First-principles data

Crystal & Case & Functional & Remark & Result \\
\hline
Si$_2$H$_6$ on Rh(111) in the presence of preadsorbed acac (1.9 ligands/nm²) & 1.57 nm² cell, acac: acetylacetonate & rev-vdW-DF2 & an adsorbed state may be short-lived; only a state on top of the layer, and a chemisorbed one may have been missed; it may split as it lands & longest Si-H bond length in the adsorbate 1.50 Å; Si–Si bond length in the adsorbate 2.35 Å \\
SiH3SiHSiH3 adsorbed on Si-terminated CoSi2(111) precovered with 6.3 CH2CHCH2 per nm² & 1.12 nm² cell & rev-vdW-DF2 & the surface itself rearranges; an adsorbed state may be short-lived; the search may have missed a lower arrangement of the layer & longest Si-H bond length in the adsorbate 1.50 Å; Si–Si bond length in the adsorbate 2.34 Å \\
SiH$_4$ on the Si-terminated TiSi$_2$(111) slab (Strukturbericht C54, initial Cl adatom density 7.3 per nm²) & 1.36 nm² cell & rev-vdW-DF2 & the surface itself rearranges; the layer rearranges into a lower form than its reference; may include a further rebuilding of the surface & longest Si-H bond length in the adsorbate 1.50 Å \\
Si2H6 adsorbed on Si-terminated hexagonal MoSi2(10-11) & - & rev-vdW-DF2 & - & longest Si-H bond length in the adsorbate 1.50 Å; Si–Si bond length in the adsorbate 2.35 Å \\